Calculated properties

the exchange reaction ScHBr2(g) + AlH3(g) → ScH2Br(g) + AlH2Br(g) was studied in PW6B95-D3(BJ)//ωB97X-D3(BJ) (remark: not checked against measurements), where its 298 K reaction enthalpy equals 68.3 kJ mol⁻¹. Cl bound to the C vacancy in vanadium aluminum carbide V2AlC [P63/mmc, No. 194] (chlorine absorbed from gaseous Cl2 at a site bordered by 6 V, counting the cost of creating the vacancy by moving one C to its elemental phase) was studied in RPBE on rescaled r2SCAN geometries (remark: not checked against measurements), where its E_sol (no ZPE) equals 4.05 eV and its solution energy including r2SCAN zero-point energy equals 4.11 eV. An Ag-for-Zn substitution (Ag_Zn) in sphalerite ZnSe (charge-state-specific ground-state geometry) was studied in DFT-HSE06 (remark: not checked against measurements), where its formation energy change ΔE_form of the defect in charge state 0 for a -1.5% hydrostatic change in cell volume equals 39 meV, its formation energy change ΔE_form of the defect in charge state 0 for a +1.5% hydrostatic change in cell volume equals -38 meV, its formation energy shift for q = 0 under -2% in-plane biaxial strain on (001), energetically preferred orientation equals -17 meV, its formation energy shift for q = 0 under +2% in-plane biaxial strain on (001), energetically preferred orientation equals -141 meV, its change in defect formation energy at -1% strain under uniaxial stress along [110] for charge state 0, most favorable orientation equals -24 meV and its change in defect formation energy at +1% strain under uniaxial stress along [110] for charge state 0, most favorable orientation equals -36 meV. interstitial H near the interface of amorphous ZrO2 on amorphous Al2O3 (1.4 Å into the amorphous Al2O3 from interface 2, bonded to 1 O at charge +1, bonded to 1 Zr at charge -1, Fermi level at the VBM of amorphous ZrO2, against H2 molecules) was studied in HISS (remark: one site in one model; the H stays a proton, with its electrons on the stack's own atoms; not checked against measurements), where its E_f (q = 0) equals 1.34 eV. An ordered monolayer of the thiol C6HF5S (R-SH → RS* + ½ H2, R = pentafluorophenyl) on bare Ag(111) (3.47 molecules per nm², 2 per cell) was studied in r2SCAN+rVV10 on rev-vdW-DF2 geometries (remark: not checked against measurements; without the metal adatoms that real thiolates bind), where its reaction energy per molecule relative to the uncoated surface and gas-phase molecules (negative = favorable) equals -1.31 eV. NH2NH adsorbed on the Ir(111) surface precovered with 2.9 × 10^14 PF3/cm² (surface cell area 1.03 nm²) was studied in RPBE//rev-vdW-DF2 (remark: the same calculation in rev-vdW-DF2 missed its lab check on clean surfaces), where its reaction energy of formation from gaseous NH3 and gaseous H2 equals 1.51 eV and its weakening of adsorption relative to the clean surface (positive if weaker) equals 0.10 eV. An O atom (bonded to 1 Ga and 3 Zn at 1.89 to 2.02 Å) in gallium zinc oxide (amorphous, 1 Ga per 1 Zn) (defect-free, melt-quenched sample 8) was studied in DFT-r2SCAN (remark: such values missed their lab check; a learned potential made the glass), where its ¹⁷O C_Q equals -2.62 MHz and its electric field gradient asymmetry parameter equals 0.48. Within harmonic transition-state theory on rev-vdW-DF2, Co(CH2CHCH2)(CO)3* dissociation to Co(CH2CHCH)(CO)3* and H* on the Co/Si-terminated CoSi(100) surface at a preadsorbed CH3 coverage of 5.1 nm⁻² (surface cell area 1.56 nm²) (remark: this method missed its lab check on clean surfaces' barriers; may be too fast, as any rise to the separated fragments isn't counted) is found to have a log10 of the forward rate coefficient in s⁻¹ at 200 °C of 7.5, a log10 of the forward rate coefficient in s⁻¹ at 300 °C of 8.5, a log10 of the forward rate coefficient in s⁻¹ at 400 °C of 9.2 and a log10 of the reactive sticking coefficient at 300 °C, neglecting site blocking by the layer of -0.7. Within r2SCAN+rVV10, EtOH adsorbed on bare amorphous Al2O3 (molecular adsorbate, areal density 0.90 nm⁻²) (remark: one small patch, and a learned potential made the glass; at best metastable, as a reacted form is lower in r2SCAN+rVV10) is found to have a length of the shortest adsorbate-to-surface O-Al bond of 1.91 Å and a largest C-O bond length change upon adsorption of 0.037 Å. Within HSE06 on r2SCAN geometries, an In atom (bonded to 6 O; 3.62 Å from the defect) at an O vacancy (charge +2; the missing O was bonded to 1 In and 2 Ga; nearest metals In at 2.4 Å, Ga at 2.5 Å, Ga at 2.6 Å, Ga at 2.8 Å and Ga at 3.2 Å) in indium gallium oxide (amorphous, 1 In per 2 Ga) (remark: such values missed their lab check, which had only other elements; a learned potential made the glass; includes a lasting rearrangement of the glass) is found to have a QCC C_Q for In-115 of 239 MHz. the gas-phase dissociation GaH(NMe2)2⁺ → GaH(NMe2) + NMe2⁺ (rearranged) was studied in ωB97M-V//ωB97X-D3(BJ) (remark: not checked against measurements), where its ΔE_diss(0 K) equals 1.47 eV. An O atom (bonded to 2 In and 1 Ga; 2.15 Å from the defect) at interstitial H (charge -1; as H on metal; nearest metals In at 1.8 Å, In at 1.9 Å, In at 3.1 Å, In at 3.3 Å and Ga at 3.4 Å) in amorphous indium gallium zinc oxide with an atomic ratio of In:Ga:Zn = 3:1:1 was studied in LAK on r2SCAN geometries (remark: such values missed their lab check; a learned potential made the glass; usually not the lowest form at this charge), where its ¹⁷O C_Q equals 4.18 MHz. Within transition-state theory on r2SCAN+rVV10, an Ag monomer on Au(111) (remark: this method missed its lab check on barriers; only a scale, as the barrier is under 3 kT) is found to have a single-path hopping rate in the most favorable direction at 100 °C of 1.1e+11 s⁻¹, a single-path hopping rate in the most favorable direction at 250 °C of 2.3e+11 s⁻¹ and a single-path hopping rate in the most favorable direction at 400 °C of 3.5e+11 s⁻¹. Within ωB97M-V/SMD//B3LYP-D4 with 12 explicit outer waters and a learned potential's vibrations, the aqueous conversion of [Zr(C4H5NO4)(OH)2(H2O)2] (pentagonal bipyramidal, singlet, ligand bound by 1 amine N and 2 carboxyl O) to [Zr(C4H5NO4)(OH)2(H2O)3] (dodecahedral, singlet, ligand bound by 1 amine N and 2 carboxyl O) (balanced by liquid water; ligand, in any protonation state: iminodiacetate) (remark: not checked against measurements; unsure by about 10 kJ/mol) is found to have a standard ΔG at 25 °C of 3.0 kJ mol⁻¹. Within DFT-r2SCAN, N on O's site with added H near the interface of amorphous SiO2 on amorphous InGaZnO4 (1.1 Å into the amorphous InGaZnO4 from interface 2) (remark: one site in one model; one charge is only metastable; the glass itself may hold the carrier; the passivant doesn't stay bonded at the defect; includes a wider rearrangement of the stack; an unsure charge correction; the same calculation in HSE06 missed its lab check) is found to have an Et − Ev (+2/+1), a-InGaZnO4 of -0.29 eV. Within TASK on r2SCAN geometries, SiGe (F-43m) with Zn on 3.12% of the Ge sites (7.3×10²⁰ cm⁻³) (ordered alloy, periodic array of neutral dopants, at the undoped r2SCAN lattice, no spin-orbit coupling) (remark: the same calculation in HSE06 missed its lab check; the mass is rough, as the band is strongly mixed) is found to have an optical m* for p-type carriers of 0.335 m_e and an unscreened plasma frequency of 2.46 eV. Sc in place of one Ta atom 3.7 Å below the N-terminated ε-TaN(10-11) surface was studied in rev-vdW-DF2 (remark: this method missed its lab check on pure metals), where its energy to replace one tantalum atom with scandium using the elemental solids as reservoirs equals -1.25 eV. Within rev-vdW-DF2//r2SCAN+rVV10, the removal of one surface atom as PdF2(g) on F/Pd(111) with 3.8 F atoms nm⁻² adsorbed on the originally clean surface (0.79 nm² surface cell) (remark: not checked against measurements; an upper bound; its electronic state is in doubt; r2SCAN+rVV10's magnetism here may be an artefact) is found to have an energy required for removal at the least strongly held site found, any ligands being taken from the surface of 4.05 eV. A Zn atom (bonded to 4 O; 2.54 Å from the defect) at an O vacancy (charge +2; the missing O was bonded to 2 In and 2 Zn; nearest metals Zn at 2.1 Å, In at 2.2 Å, In at 2.3 Å, Zn at 2.5 Å and Ga at 2.7 Å) in amorphous InGaZnO4 quenched at 3 K/ps was studied in HSE06 on r2SCAN geometries (remark: such values missed their lab check; a learned potential made the glass; includes a lasting rearrangement of the glass), where its ⁶⁷Zn quadrupole coupling constant (C_Q) equals 25.0 MHz. Within HSE06 on r2SCAN geometries, InN (space group P6_3mc) doped with 8.9×10²⁰ cm⁻³ of C replacing 2.78% of the In atoms (neutral dopants in periodic images, cell of undoped host at r2SCAN, Cs, no SOC) (remark: not checked against measurements) is found to have a doping-induced shift of the lowest level of the split conduction band edge of -0.430 eV, an unfolding weight of the lowest-energy CBM sublevel of 13 %, a doping-induced shift of the second-lowest level of the split conduction band edge of -0.103 eV and a spectral weight of the second-lowest level formed by splitting of the conduction band edge Ec of 80 %. Within DFT-r2SCAN, Cl substituting for Cu at the metastable form of the coincidence interface of Al-terminated θ-CuAl2(001) with N-terminated WC-type TaN(0001) (interfacial solute density of one atom per 1.08 nm², 3:15 surface cells in coincidence at 15°, TaN side strained by 0.1% and -3.7%) (remark: not checked against measurements; an idealized interface, with no sites tried inside the TaN; the clean interface may be only metastable; a lower structure may exist; the solute relaxes over 1 Å off that site) is found to have a segregation energy from its most stable form, off the lattice sites beside an empty Cu site, in bulk CuAl2 (negative if bound) (most stable site) of -2.67 eV. An In atom (bonded to 6 O at 2.04 to 2.35 Å) in amorphous indium gallium zinc oxide with an atomic ratio of In:Ga:Zn = 1:4:1 (defect-free, melt-quenched sample 6) was studied in HSE06 on r2SCAN geometries (remark: such values missed their lab check, which had only other elements; a learned potential made the glass; the sign means little, as η is near 1), where its QCC C_Q for In-115 equals -175 MHz. the reaction Mo((CH3)3CN)2Cl2* → Mo((CH3)3CN)Cl2* + (CH3)3CN* on Mo(110) precovered with 11.4 O per nm² (1.75 nm² cell) was studied in optB88-vdW//rev-vdW-DF2 (remark: the same calculation in rev-vdW-DF2 missed its lab check on clean surfaces' barriers; the layer rearranges into a higher form than its reference, and a lower one may exist; it may split as it lands; the layer has a lower arrangement that the search missed), where its activation barrier relative to the adsorbed reactant equals 0.81 eV. Within r2SCAN on HSE06 geometries, Li on Al's site next to Mg on Al's site in wurtzite AlN [P63mc] (charge 0, spin 3/2, about Cs symmetry, nucleus: N with 3 Al at 1.86 to 1.87 Å and 1 Li at 2.03 Å, 3.08 Å from the atom with the most spin) (remark: in a test radical the isotropic part was over 25% off the all-electron value) is found to have an isotropic hyperfine parameter A_iso of ¹⁴N of 7.42 MHz and an axial part b of the ¹⁴N hyperfine interaction (A∥ = a_iso + 2b) of 2.92 MHz.